Q: What does MS0 give for tetragonal CaRhN in P4/mmm?
A: The mean density of states in a window of roughly ±0.4 eV centred on E<sub>F</sub> is 0.388 states/eV per atom.

Task: estimate the DFT (r2SCAN) result for a neutral sulfur interstitial in hexagonal TaW<sub>3</sub>S<sub>2</sub>Se<sub>6</sub> in P-6m2 (48-atom cell).
Answer: mean density of states in a window of roughly ±0.4 eV centred on E<sub>F</sub> 0.176 states/eV per atom

Q: What does DFT-PBEsol give for V8In in C2/m?
A: The mean density of states in a window of roughly ±0.4 eV centred on E<sub>F</sub> is 1.251 states/eV per atom.

Task: estimate the BEEF-vdW result for hexagonal WB<sub>4</sub> in P6<sub>3</sub>/mmc.
Answer: mean density of states in a window of roughly ±0.4 eV centred on E<sub>F</sub> 0.105 states/eV per atom

Task: estimate the N12 result for a neutral oxygen interstitial in tetragonal Sr<sub>2</sub>Zn<sub>3</sub>Ga<sub>4</sub>Ge in P-4m2 (30-atom cell).
Answer: mean density of states in a window of roughly ±0.4 eV centred on E<sub>F</sub> 0.316 states/eV per atom

Q: What does DFT (LDA) give for a gallium dopant on a silicon site (site 2 of 2) in tetragonal MoSi<sub>7</sub>C<sub>8</sub> in I-4m2 (1 in 14)?
A: The mean density of states in a window of roughly ±0.4 eV centred on E<sub>F</sub> is 0.221 states/eV per atom, the net magnetic moment of the simulation cell (spin only) is 0.003 μ_B and the largest local spin magnetic moment μ<sub>spin</sub> is 0.003 μ_B.

Q: What does hybrid DFT (HSE06) give for Bi substituting for Ti (site 2 of 2) in D024 TiPd3 in P63/mmc (1 in 12)?
A: The mean density of states in a window of roughly ±0.4 eV centred on E<sub>F</sub> is 0.279 states/eV per atom.

Task: estimate the DFT (LDA) result for a germanium dopant on a bismuth site in orthorhombic Sc<sub>2</sub>SbBi in Pbcm (1 in 8).
Answer: mean density of states in a window of roughly ±0.4 eV centred on E<sub>F</sub> 0.283 states/eV per atom

Q: What does DFT (LDA) give for a neutral hydrogen interstitial in rhombohedral Cu<sub>2</sub>Ni<sub>3</sub>Ge<sub>2</sub> in R-3m (28-atom cell)?
A: The mean density of states in a window of roughly ±0.4 eV centred on E<sub>F</sub> is 0.420 states/eV per atom.

Q: What does BEEF-vdW give for tetragonal FeCo<sub>3</sub>Ga<sub>4</sub> in P4/mmm?
A: The mean density of states in a window of roughly ±0.4 eV centred on E<sub>F</sub> is 0.631 states/eV per atom, the degree of spin polarisation around E<sub>F</sub> is -20.99 % and the largest local spin magnetic moment μ<sub>spin</sub> is 2.134 μ_B.

Q: What does r2SCAN-L give for Sc2NO in R-3m?
A: The mean density of states in a window of roughly ±0.4 eV centred on E<sub>F</sub> is 0.272 states/eV per atom.

Q: What does OFR2 give for Pt2In3 in P-3m1?
A: The mean density of states in a window of roughly ±0.4 eV centred on E<sub>F</sub> is 0.252 states/eV per atom.

Q: What does MS-PBEl give for a sodium dopant on an aluminum site in khatyrkite (Al<sub>2</sub>Cu) (25% Na)?
A: The mean density of states in a window of roughly ±0.4 eV centred on E<sub>F</sub> is 0.322 states/eV per atom.

Q: What does SCAN give for a substitutional iron impurity in diamond cubic Sn (12.5% Fe)?
A: The mean density of states in a window of roughly ±0.4 eV centred on E<sub>F</sub> is 0.424 states/eV per atom, the degree of spin polarisation around E<sub>F</sub> is 5.04 %, the net magnetic moment of the simulation cell (spin only) is 3.5 μ_B and the largest local spin magnetic moment μ<sub>spin</sub> is 3.198 μ_B.

Q: What does TASK give for NbW2S5Te in Cm?
A: The mean density of states in a window of roughly ±0.4 eV centred on E<sub>F</sub> is 0.323 states/eV per atom.

Task: estimate the DFT (r2SCAN) result for CaAg2Al2 in P4/nmm.
Answer: mean density of states in a window of roughly ±0.4 eV centred on E<sub>F</sub> 0.466 states/eV per atom

Task: estimate the DFT-PBEsol result for Al substituting for Zn in Hf4ZnInN2 in P-6m2 (1 in 4).
Answer: mean density of states in a window of roughly ±0.4 eV centred on E<sub>F</sub> 0.331 states/eV per atom

Q: What does DFT-PBEsol give for Ir5Cu2 in Immm?
A: The mean density of states in a window of roughly ±0.4 eV centred on E<sub>F</sub> is 0.940 states/eV per atom.

Task: estimate the MS1 result for a neutral hydrogen interstitial in trigonal Hf<sub>2</sub>Zr<sub>2</sub>TaS<sub>10</sub> in P-3m1 (45-atom cell).
Answer: mean density of states in a window of roughly ±0.4 eV centred on E<sub>F</sub> 0.285 states/eV per atom

Q: What does HISS give for Hf substituting for Au in TiAu4 in I4/m (25% Hf)?
A: The mean density of states in a window of roughly ±0.4 eV centred on E<sub>F</sub> is 0.413 states/eV per atom.

Task: estimate the DFT (r2SCAN) result for an indium dopant on a niobium site in tetragonal Cs<sub>2</sub>RbNbOF<sub>5</sub> in I4mm (1 in 4) (remark: doubtful: a missing or small moment may come from starting with too little spin, or none).
Answer: mean density of states in a window of roughly ±0.4 eV centred on E<sub>F</sub> 0.211 states/eV per atom

Q: What does MS-B86bl give for a vanadium dopant on a tin site in trigonal IrSn in P-3m1 (1 in 18)?
A: The mean density of states in a window of roughly ±0.4 eV centred on E<sub>F</sub> is 0.419 states/eV per atom.

Q: What does DFT (r2SCAN) give for trigonal TiPt<sub>3</sub>Se<sub>8</sub> in P-3m1?
A: The mean density of states in a window of roughly ±0.4 eV centred on E<sub>F</sub> is 0.225 states/eV per atom.

Task: estimate the r2SCAN+rVV10 result for a scandium dopant on a hafnium site in tetragonal HfNiAl<sub>5</sub> in P4/mmm (1 in 4).
Answer: mean density of states in a window of roughly ±0.4 eV centred on E<sub>F</sub> 0.328 states/eV per atom